Calculations on a Br atom (bonded to Al of the surface; accepting an H bond from O) of reacted HBr (split into Br (on Al) and H (on O)) on hydroxylated α-Al2O3(1-102) (4.1 terminal OH/nm², 4.1 bridging OH/nm²) (coverage 0.82 per nm²) with PBEsol ΔSCF on r2SCAN+rVV10 geometries (remark: its lab check passed, but had no case like this; other products may be lower) yield a BE(Br 3d5/2) relative to E_vac of the surface prior to adsorption (single-line experimental calibration) of 73.73 eV.
With HSE06 ΔSCF on r2SCAN+rVV10 geometries, we obtain for a Br atom (bonded to In; accepting an H bond from O; one of 3 alike) of intact adsorbed InBr3 on α-cristobalite SiO2(101) with 4.9 Q³ silanols/nm² (coverage 0.61 per nm²) (remark: its lab check passed, but had no case like this) a BE(Br 3d5/2) relative to E_vac of the surface prior to adsorption (single-line experimental calibration) of 75.14 eV.
Calculations on a Br atom (in BrSi; bonded to Si) of reacted SiBr4 (split into BrSi (on Mo) and 3 × Br (on Mo)) on bare Mo(110) (coverage 0.89 per nm²) with r2SCAN ΔSCF on r2SCAN+rVV10 geometries (remark: its lab check passed, but had no case like this; other products may be lower; a charge-transfer final state, so the main line may lie higher) yield a Br 3d5/2 binding energy (referenced to the Fermi level, calibrated to one measured line) of 68.98 eV.
Calculations on a Br atom (no bond to the surface; accepting 3 H bonds from N) of reacted HBr (split into Br (with no bond to the surface) and H (on N)) on β-Si3N4(0001) with 6.0 Si-H and 6.0 NH per nm² (coverage 0.67 per nm²) with HSE06 ΔSCF on r2SCAN+rVV10 geometries (remark: its lab check passed, but had no case like this; other products may be lower) yield a BE(Br 3d5/2) relative to E_vac of the surface prior to adsorption (single-line experimental calibration) of 71.41 eV.
With r2SCAN ΔSCF on r2SCAN+rVV10 geometries, we obtain for a Br atom (bonded to Br; accepting an H bond from O) of intact adsorbed Br2 on hydroxylated monoclinic HfO2(-111), with 2.3 terminal OH and 2.3 bridging OH per nm² (coverage 0.76 per nm²) (remark: its lab check passed, but had no case like this) a BE(Br 3d5/2) relative to E_vac of the surface prior to adsorption (single-line experimental calibration) of 74.51 eV.
Calculations on an added Br atom (bonded to 1 Si at 2.25 Å; 0.5 Å into the amorphous SiO2 from the Si0.75Ge0.25/SiO2 interface at the channel's upper face) at a Si dangling bond (backed by one Ge, one O and one Si) with added Br (charge 0; 0.2 Å into the Si0.75Ge0.25 from the Si0.75Ge0.25/SiO2 interface at the channel's upper face) in a stack of HfO2/SiO2 on strained Si0.75Ge0.25(001) with the in-plane lattice constant of Si with r2SCAN ΔSCF on HSE06 geometries (remark: atoms' shifts narrowly missed their lab check; one small model of the interface; the alloy is an ordered stand-in) yield a bromine 3d5/2 core-electron binding energy (ref. Si0.75Ge0.25 VBM, single-line experimental calibration) of 69.08 eV.
Calculations on a Br atom (in Br3Ti; bonded to Ti, and to Ru of the surface) of reacted TiBr4 (split into Br3Ti (on O and Ru) and Br (on Ru)) on Ru(0001)-p(2×2)-O (θ = 1/4, hcp sites) (coverage 0.99 per nm²) with PBEsol ΔSCF on r2SCAN+rVV10 geometries (remark: its lab check passed, but had no case like this; other products may be lower) yield a Br 3d5/2 binding energy (referenced to the Fermi level, calibrated to one measured line) of 69.05 eV.
Calculations on a Br atom (no bond to the surface; accepting 3 H bonds from N) of reacted HBr (split into Br (with no bond to the surface) and H (on N)) on fully NH-covered TiN(111), with NH on the N sites that continue the bulk lattice (coverage 1.08 per nm²) with PBEsol ΔSCF on r2SCAN+rVV10 geometries (remark: its lab check passed, but had no case like this; an idealized termination; other products may be lower) yield a Br 3d5/2 binding energy (referenced to the Fermi level, calibrated to one measured line) of 67.62 eV.